r²SCAN+U+rVV10 gives CaLaMnO4 (P4/nmm) a mean atomic volume of 12.8 Å³/atom.
DFT (r2SCAN) predicts that RhHgF₆ (R-3) (remark: the magnetic order is undecided) has a highest magnetic moment on any atom of 0.58 μB, a saturation magnetization of 0.00 T and a ferromagnetic stabilization energy relative to the lowest competing magnetic order of 0.0 meV per magnetic atom.